First-principles data

formula & symmetry & functional & calculated energy band gap [eV] \\
\hline
Hg5Se2Te3 & I-4m2 & PBE & 0.00 \\